Simulation summary

The (001) facet of neodymium titanium germanide (NdTiGe) (P4/nmm) was studied in RPBE, where its energy of hydrogen adsorption with the revised Perdew–Burke–Ernzerhof (RPBE) functional equals -0.24 eV.

The (110) surface of Tl2Ru2O7 (Fd-3m) was studied in RPBE, where its energy of hydrogen adsorption with the revised Perdew–Burke–Ernzerhof (RPBE) functional equals -1.45 eV, its DFT-RPBE CH$_{3}$ adsorption energy equals 0.12 eV and its RPBE adsorption energy of H relative to that of CH$_{3}$ equals -1.58 eV.

Within RPBE, the (201) facet of Y$_{4}$AsTe$_{3}$ (Cmmm) is found to have an energy of hydrogen adsorption with the revised Perdew–Burke–Ernzerhof (RPBE) functional of 0.04 eV.

Within RPBE, the (102) facet of praseodymium silver antimonide (PrAgSb$_{2}$) (P4/nmm) is found to have an energy of hydrogen adsorption with the revised Perdew–Burke–Ernzerhof (RPBE) functional of 0.04 eV.

Within RPBE, the (101) facet of iron distannide (I4/mcm) is found to have an energy of hydrogen adsorption with the revised Perdew–Burke–Ernzerhof (RPBE) functional of 0.124 eV.

corundum-type indium(III) oxide (R$\bar{3}$c) was studied in RPBE (remark: −0.26 eV on another face), where its energy of hydrogen adsorption with the revised Perdew–Burke–Ernzerhof (RPBE) functional equals -0.48 eV.

Within RPBE, intermetallic SrMg$_{9}$Ag$_{3}$ (C2/m) is found to have an energy of hydrogen adsorption with the revised Perdew–Burke–Ernzerhof (RPBE) functional of -0.205 eV, a DFT-RPBE CO adsorption energy of -0.54 eV and a RPBE adsorption energy of H relative to that of CO of 0.34 eV.

Within RPBE, the (20-21) surface of TmFe3Si2 (P6/mmm) is found to have an energy of hydrogen adsorption with the revised Perdew–Burke–Ernzerhof (RPBE) functional of -0.71 eV, a DFT-RPBE CH$_{3}$ adsorption energy of 0.32 eV and a RPBE adsorption energy of H relative to that of CH$_{3}$ of -1.03 eV.